Simulation summary

According to DFT (r2SCAN), Mg2Cd3S3Te2 in R3m (uniaxially strained by +0.8% along [11-20]) has a lowest optical phonon at the zone centre (negative if imaginary) of 25.24 cm⁻¹.

At the DFT (r2SCAN) level, MgScPtAu in F-43m shows a lowest optical phonon at the zone centre (negative if imaginary) of 66.69 cm⁻¹, an electron-phonon coupling constant λ of 0.480 and an electrons' mean free path at 300 K of 7.454 nm.

According to N12, WRu3 in Pm-3m has a lowest optical phonon at the zone centre (negative if imaginary) of 104.6 cm⁻¹.

At the rev-vdW-DF2 level, CuAu-ordered copper aluminum selenide shows a lowest optical phonon at the zone centre (negative if imaginary) of 36.55 cm⁻¹.

At the HISS level, MnNiIrPt in Pmmm (with the lattice vectors of VNiIrPt) (remark: doubtful) shows a lowest optical phonon at the zone centre (negative if imaginary) of 122.2 cm⁻¹.

According to MACE-MPA-0 (machine-learned potential), GaBPSb in I2_12_12_1 has a lowest optical phonon at the zone centre (negative if imaginary) of 77.11 cm⁻¹.

At the DFT (r2SCAN) level, Sn3Si5Ge8 in R3m shows a lowest optical phonon at the zone centre (negative if imaginary) of 32.42 cm⁻¹, a mean lattice thermal conductivity at 300 K of 27.96 W/(m K), a lattice thermal conductivity across the c axis at 300 K of 33.57 W/(m K), a lattice thermal conductivity along the c axis at 300 K of 16.75 W/(m K) and a mean lattice thermal conductivity at 300 K with a single isotope of each element of 32.85 W/(m K).

According to DFT (r2SCAN), HgHfF6 in R-3 (remark: doubtful: it relaxed to a cell whose proportions differ from the given one's by over 8%) has a lowest optical phonon at the zone centre (negative if imaginary) of 76.07 cm⁻¹.

According to PET-MAD-S 1.6 (machine-learned potential), Zn3Cd2HgTe6 in P3m1 has a lowest optical phonon at the zone centre (negative if imaginary) of 19.74 cm⁻¹.

According to DFT (r2SCAN), Mg2Zr2Hg in I4/mmm has a lowest optical phonon at the zone centre (negative if imaginary) of 86.64 cm⁻¹.

At the DFT (r2SCAN) level, Ba2ZnTe2F2 in P-4m2 shows a lowest optical phonon at the zone centre (negative if imaginary) of 62.93 cm⁻¹.

At the DFT (r2SCAN) level, TiMo7 in P4/mmm shows a lowest optical phonon at the zone centre (negative if imaginary) of 153.2 cm⁻¹.

According to DFT (PBEsol), CsKScBiTe4 in P2/m has a lowest optical phonon at the zone centre (negative if imaginary) of 32.33 cm⁻¹, a mean electronic relative permittivity of 9.879 and a long-wavelength refractive index (mean over directions) of 3.143.

According to DFT (r2SCAN), TiV4W in F-43m (biaxially strained by +2% in the (001) plane) has a lowest optical phonon at the zone centre (negative if imaginary) of 139.7 cm⁻¹.

According to DFT (PBEsol), BaPd3Ga2 in P6/mmm has a lowest optical phonon at the zone centre (negative if imaginary) of 34.79 cm⁻¹, a resistivity from phonons at 300 K (in the basal plane) of 38.23 μΩ cm, a resistivity from phonons at 300 K (along c) of 8.077 μΩ cm, an electron-phonon coupling constant λ of 0.279 and an electrons' mean free path at 300 K of 13.52 nm.

According to hybrid DFT (HSE06), Cd2Zn4S5Se in R3m has a lowest optical phonon at the zone centre (negative if imaginary) of 30.76 cm⁻¹.